Relaxed structures from a DFT study of the ligand transfer F* + SiHCl(CH3)2 → H* + SiFCl(CH3)2, which hands H to a top Zn atom (originally bonded to 4 F and 1 O) on fluorinated wurtzite ZnO(10-10), with 11.9 F per nm²

They can include metastable forms and reference structures, such as a clean host or a free molecule. Learned potentials proposed many of the starting structures, and made any amorphous part.

A slab (C2ClF32H7O48SiZn64), relaxed in r2SCAN+rVV10 with the first 72 atoms held:
155
Lattice="12.232 0 0 -5.4269 10.9622 0 0 0 30" pbc="T T F"
F 7.604 2.604 6
F 3.189 5.344 6
F -1.225 8.085 6
F 6.592 10.825 6
F 5.708 0.108 6.566
F 1.293 2.848 6.566
F 9.11 5.589 6.566
F 4.696 8.329 6.566
Zn 0.763 1.065 7.164
Zn 8.58 3.806 7.164
Zn 4.166 6.546 7.164
Zn -0.249 9.287 7.164
Zn 6.806 1.475 7.353
Zn 2.391 4.216 7.353
Zn -2.023 6.957 7.353
Zn 5.794 9.697 7.353
O 2.419 0.333 7.753
O 10.237 3.073 7.753
O 5.822 5.814 7.753
O 1.407 8.554 7.753
F 8.484 0.379 7.923
F 4.069 3.119 7.923
F -0.345 5.86 7.923
F 7.472 8.6 7.923
O 11.643 0.29 8.563
Zn 10.093 1.431 8.645
O 7.228 3.031 8.563
Zn 5.678 4.171 8.645
O 2.813 5.771 8.563
Zn 1.264 6.912 8.645
O -1.601 8.512 8.563
Zn -3.151 9.652 8.645
Zn 3.641 1.34 8.679
Zn -0.774 4.081 8.679
Zn 7.043 6.822 8.679
Zn 2.629 9.562 8.679
F 5.519 0.695 8.988
F 1.105 3.436 8.988
F 8.922 6.176 8.988
F 4.507 8.917 8.988
Zn 12.2 0.006 10.413
Zn 7.785 2.747 10.413
Zn 3.371 5.487 10.413
Zn -1.044 8.228 10.413
O 9.46 1.704 10.505
O 5.045 4.444 10.505
O 0.63 7.185 10.505
O -3.784 9.925 10.505
O 3.331 1.725 10.573
O -1.083 4.466 10.573
O 6.734 7.206 10.573
O 2.319 9.947 10.573
Zn 6.114 0.017 10.766
Zn 1.699 2.757 10.766
Zn -2.716 5.498 10.766
Zn 5.102 8.238 10.766
Zn 9.171 0.023 11.44
Zn 10.832 2.724 11.447
Zn 4.756 2.763 11.44
Zn 0.342 5.504 11.44
Zn 6.417 5.465 11.447
Zn -4.073 8.244 11.44
Zn 2.002 8.205 11.447
Zn -2.412 10.946 11.447
O 0.27 1.677 11.48
O 6.446 1.766 11.519
O 8.087 4.417 11.48
O 2.031 4.507 11.519
O -2.384 7.247 11.519
O 3.673 7.158 11.48
O -0.742 9.898 11.48
O 5.433 9.988 11.519
O 2.487 0.297 13.347
O 8.663 0.391 13.307
Zn 0.795 1.313 13.34
O 10.301 3.037 13.341
O 4.257 3.127 13.319
Zn 8.614 4.067 13.347
O 5.892 5.77 13.349
O -0.159 5.868 13.301
Zn 4.215 6.811 13.342
O 1.47 8.523 13.337
O 7.64 8.606 13.31
Zn -0.215 9.554 13.347
Zn 6.98 1.408 13.378
Zn 2.576 4.149 13.374
Zn -1.833 6.889 13.368
Zn 5.964 9.626 13.381
Zn -0.489 4.116 14.048
Zn 3.906 1.386 14.082
Zn 7.323 6.856 14.063
Zn 2.897 9.605 14.055
O 5.544 0.342 14.22
O 1.14 3.063 14.188
O 8.962 5.823 14.201
O 4.531 8.561 14.232
O 11.678 0.328 14.343
O 7.265 3.073 14.339
O 2.872 5.816 14.327
O -1.582 8.563 14.316
Zn 10.001 1.369 14.414
Zn 5.587 4.105 14.437
Zn 1.185 6.84 14.405
Zn -3.257 9.591 14.414
F -1.054 4.781 15.825
F 2.324 10.306 15.834
F 3.314 2.071 15.872
F 6.699 7.5 15.852
Zn 1.408 2.7 16.089
Zn 9.324 5.437 16.083
Zn 4.803 8.168 16.124
Zn 0.426 10.918 16.115
Zn 0.07 0.06 16.201
Zn 7.915 2.78 16.186
Zn 3.488 5.513 16.186
O 0.609 7.158 16.226
Zn -0.936 8.279 16.155
O 9.471 1.645 16.271
O 5.052 4.394 16.308
O -3.813 9.867 16.268
F 1.752 4.55 16.674
F 6.302 1.726 16.869
F -2.55 7.224 16.876
F 5.277 9.933 16.9
O 8.128 4.434 17.044
O 0.241 1.702 17.095
O 3.625 7.149 17.105
O -0.778 9.908 17.062
Zn 9.033 0.075 17.466
Zn 4.634 2.835 17.525
Zn 8.006 8.299 17.458
Zn 6.464 5.155 17.604
Zn 0.288 5.658 17.56
Zn -2.443 10.621 17.639
Zn 10.81 2.458 17.651
Zn 1.939 7.8 17.716
F -0.843 4.25 18.249
F 2.537 9.613 18.236
F 3.624 1.376 18.299
F 6.936 6.923 18.286
H 1.022 6.744 18.697
F 9.841 1.22 18.812
F 5.761 3.803 18.825
F 3.144 4.047 18.784
F -3.414 9.42 18.822
H 3.881 6.62 19.876
Si 3.276 4.305 20.397
H 5.264 5.729 20.522
C 4.189 5.887 20.626
H 3.35 1.923 20.918
H 4.978 2.628 20.897
Cl 1.311 4.545 20.959
C 3.943 2.795 21.197
H 3.994 6.308 21.613
H 3.904 2.902 22.283

A slab (C2ClF32H7O48SiZn64), relaxed in r2SCAN+rVV10 with the first 72 atoms held:
155
Lattice="12.232 0 0 -5.4269 10.9622 0 0 0 30" pbc="T T F"
F 7.604 2.604 6
F 3.189 5.344 6
F -1.225 8.085 6
F 6.592 10.825 6
F 5.708 0.108 6.566
F 1.293 2.848 6.566
F 9.11 5.589 6.566
F 4.696 8.329 6.566
Zn 0.763 1.065 7.164
Zn 8.58 3.806 7.164
Zn 4.166 6.546 7.164
Zn -0.249 9.287 7.164
Zn 6.806 1.475 7.353
Zn 2.391 4.216 7.353
Zn -2.023 6.957 7.353
Zn 5.794 9.697 7.353
O 2.419 0.333 7.753
O 10.237 3.073 7.753
O 5.822 5.814 7.753
O 1.407 8.554 7.753
F 8.484 0.379 7.923
F 4.069 3.119 7.923
F -0.345 5.86 7.923
F 7.472 8.6 7.923
O 11.643 0.29 8.563
Zn 10.093 1.431 8.645
O 7.228 3.031 8.563
Zn 5.678 4.171 8.645
O 2.813 5.771 8.563
Zn 1.264 6.912 8.645
O -1.601 8.512 8.563
Zn -3.151 9.652 8.645
Zn 3.641 1.34 8.679
Zn -0.774 4.081 8.679
Zn 7.043 6.822 8.679
Zn 2.629 9.562 8.679
F 5.519 0.695 8.988
F 1.105 3.436 8.988
F 8.922 6.176 8.988
F 4.507 8.917 8.988
Zn 12.2 0.006 10.413
Zn 7.785 2.747 10.413
Zn 3.371 5.487 10.413
Zn -1.044 8.228 10.413
O 9.46 1.704 10.505
O 5.045 4.444 10.505
O 0.63 7.185 10.505
O -3.784 9.925 10.505
O 3.331 1.725 10.573
O -1.083 4.466 10.573
O 6.734 7.206 10.573
O 2.319 9.947 10.573
Zn 6.114 0.017 10.766
Zn 1.699 2.757 10.766
Zn -2.716 5.498 10.766
Zn 5.102 8.238 10.766
Zn 9.171 0.023 11.44
Zn 10.832 2.724 11.447
Zn 4.756 2.763 11.44
Zn 0.342 5.504 11.44
Zn 6.417 5.465 11.447
Zn -4.073 8.244 11.44
Zn 2.002 8.205 11.447
Zn -2.412 10.946 11.447
O 0.27 1.677 11.48
O 6.446 1.766 11.519
O 8.087 4.417 11.48
O 2.031 4.507 11.519
O -2.384 7.247 11.519
O 3.673 7.158 11.48
O -0.742 9.898 11.48
O 5.433 9.988 11.519
O 2.478 0.311 13.335
O 8.611 0.368 13.292
Zn 0.794 1.331 13.34
O 10.263 3.014 13.297
O 4.247 3.15 13.308
Zn 4.24 6.807 13.344
O 1.453 8.529 13.313
O 7.658 8.56 13.32
Zn -0.209 9.584 13.341
Zn 6.966 1.435 13.378
Zn 8.62 4.109 13.377
Zn 2.564 4.164 13.377
O -0.178 5.827 13.355
O 5.942 5.804 13.362
Zn -1.848 6.887 13.387
Zn 5.991 9.598 13.368
Zn 2.883 9.59 14.05
Zn 3.888 1.409 14.07
Zn -0.547 4.076 14.066
Zn 7.431 6.8 14.146
O 5.531 0.371 14.223
O 1.132 3.084 14.198
O 4.526 8.573 14.199
O 11.648 0.338 14.301
Zn 9.958 1.355 14.345
O 7.244 3.101 14.321
O 2.853 5.837 14.325
O -1.574 8.586 14.285
Zn 5.573 4.139 14.423
O 9.076 5.772 14.367
Zn 1.178 6.873 14.384
Zn -3.257 9.596 14.392
F 3.288 2.116 15.845
F 6.707 7.583 15.828
F -1.257 3.886 15.93
F 2.231 10.134 15.863
Zn 5.827 0.011 16.113
Zn 0.06 0.08 16.132
Zn 1.384 2.78 16.101
Zn 4.833 8.2 16.086
O 9.324 1.556 16.179
Zn 7.905 2.867 16.167
Zn 3.422 5.565 16.201
O 0.63 7.343 16.192
Zn -0.996 8.401 16.154
O -3.81 9.947 16.222
O 4.99 4.443 16.267
Zn -2.694 5.449 16.353
F -2.709 7.452 16.707
F 1.653 4.631 16.821
F 6.285 1.779 16.88
F 5.254 9.982 16.879
O 8.038 4.53 16.993
O 0.306 1.672 17.112
O 3.63 7.22 17.063
O -0.837 10.021 17.084
Zn 8.956 0.079 17.438
Zn 10.768 2.296 17.394
Zn 0.074 5.901 17.43
Zn 4.629 2.878 17.462
Zn 7.927 8.417 17.455
Zn 6.393 5.233 17.624
H -1.455 5.568 17.623
Zn 1.993 8.044 17.567
Zn -2.515 10.752 17.612
F 3.499 1.548 18.279
F 6.876 7.019 18.266
F 2.471 9.754 18.343
F 9.784 1.266 18.735
F 5.446 4.008 18.81
F 1.09 6.8 18.784
F -3.563 9.615 18.801
F -0.689 3.527 19.008
H 2.349 3.301 19.302
H 0.56 0.799 19.746
H 1.818 4.902 19.893
C 1.852 3.834 20.116
Si 0.176 3.127 20.364
C 0.088 1.31 20.589
H 11.287 0.97 20.667
H 2.458 3.693 21.013
H 0.622 1.026 21.498
Cl -0.821 4.111 21.85

A slab (F31HO48Zn64), relaxed in r2SCAN+rVV10 with the first 72 atoms held:
144
Lattice="12.232 0 0 -5.4269 10.9622 0 0 0 30" pbc="T T F"
F 7.604 2.604 6
F 3.189 5.344 6
F -1.225 8.085 6
F 6.592 10.825 6
F 5.708 0.108 6.566
F 1.293 2.848 6.566
F 9.11 5.589 6.566
F 4.696 8.329 6.566
Zn 0.763 1.065 7.164
Zn 8.58 3.806 7.164
Zn 4.166 6.546 7.164
Zn -0.249 9.287 7.164
Zn 6.806 1.475 7.353
Zn 2.391 4.216 7.353
Zn -2.023 6.957 7.353
Zn 5.794 9.697 7.353
O 2.419 0.333 7.753
O 10.237 3.073 7.753
O 5.822 5.814 7.753
O 1.407 8.554 7.753
F 8.484 0.379 7.923
F 4.069 3.119 7.923
F -0.345 5.86 7.923
F 7.472 8.6 7.923
O 11.643 0.29 8.563
Zn 10.093 1.431 8.645
O 7.228 3.031 8.563
Zn 5.678 4.171 8.645
O 2.813 5.771 8.563
Zn 1.264 6.912 8.645
O -1.601 8.512 8.563
Zn -3.151 9.652 8.645
Zn 3.641 1.34 8.679
Zn -0.774 4.081 8.679
Zn 7.043 6.822 8.679
Zn 2.629 9.562 8.679
F 5.519 0.695 8.988
F 1.105 3.436 8.988
F 8.922 6.176 8.988
F 4.507 8.917 8.988
Zn 12.2 0.006 10.413
Zn 7.785 2.747 10.413
Zn 3.371 5.487 10.413
Zn -1.044 8.228 10.413
O 9.46 1.704 10.505
O 5.045 4.444 10.505
O 0.63 7.185 10.505
O -3.784 9.925 10.505
O 3.331 1.725 10.573
O -1.083 4.466 10.573
O 6.734 7.206 10.573
O 2.319 9.947 10.573
Zn 6.114 0.017 10.766
Zn 1.699 2.757 10.766
Zn -2.716 5.498 10.766
Zn 5.102 8.238 10.766
Zn 9.171 0.023 11.44
Zn 10.832 2.724 11.447
Zn 4.756 2.763 11.44
Zn 0.342 5.504 11.44
Zn 6.417 5.465 11.447
Zn -4.073 8.244 11.44
Zn 2.002 8.205 11.447
Zn -2.412 10.946 11.447
O 0.27 1.677 11.48
O 6.446 1.766 11.519
O 8.087 4.417 11.48
O 2.031 4.507 11.519
O -2.384 7.247 11.519
O 3.673 7.158 11.48
O -0.742 9.898 11.48
O 5.433 9.988 11.519
O 2.479 0.297 13.342
O 8.668 0.39 13.306
Zn 0.794 1.329 13.348
O 10.303 3.037 13.341
O 4.251 3.127 13.308
Zn 8.62 4.069 13.347
O 5.888 5.778 13.342
O -0.167 5.868 13.304
Zn 4.204 6.812 13.346
O 1.471 8.52 13.341
O 7.647 8.608 13.309
Zn -0.217 9.549 13.347
Zn 6.988 1.405 13.375
Zn 2.571 4.145 13.373
Zn -1.843 6.89 13.376
Zn 5.969 9.628 13.379
Zn 3.913 1.376 14.054
Zn -0.502 4.123 14.064
Zn 7.322 6.857 14.062
Zn 2.899 9.604 14.056
O 5.55 0.34 14.213
O 1.136 3.081 14.216
O 8.958 5.819 14.219
O 4.532 8.562 14.225
O 11.674 0.333 14.337
O 7.271 3.07 14.335
O 2.851 5.813 14.329
O -1.573 8.559 14.331
Zn 9.998 1.372 14.42
Zn 5.595 4.103 14.408
Zn 1.169 6.846 14.412
Zn -3.251 9.591 14.419
F 3.318 2.053 15.834
F -1.078 4.767 15.849
F 6.707 7.526 15.837
F 2.323 10.325 15.827
Zn 1.429 2.708 16.11
Zn 9.29 5.435 16.113
Zn 4.818 8.182 16.122
Zn 0.428 10.921 16.109
Zn 0.07 0.062 16.192
Zn 7.905 2.796 16.188
Zn 3.508 5.52 16.164
O 0.61 7.129 16.25
Zn -0.926 8.278 16.182
O 9.459 1.66 16.271
O 5.051 4.381 16.26
O -3.811 9.877 16.267
F 6.291 1.732 16.889
F 1.897 4.469 16.9
F -2.547 7.221 16.878
F 5.269 9.951 16.893
O 0.233 1.707 17.079
O 8.07 4.444 17.069
O 3.637 7.15 17.082
O -0.793 9.932 17.056
Zn 9.023 0.081 17.469
Zn 4.619 2.827 17.463
Zn 8.013 8.31 17.46
Zn 6.405 5.164 17.65
Zn 0.315 5.637 17.571
Zn -2.452 10.654 17.645
Zn 10.808 2.454 17.653
Zn 1.972 7.769 17.759
F 2.53 9.606 18.221
F 3.52 1.467 18.261
F -0.804 4.233 18.27
F 6.928 6.943 18.264
H 1.064 6.701 18.729
F 9.825 1.23 18.81
F 5.423 3.962 18.815
F -3.39 9.422 18.816
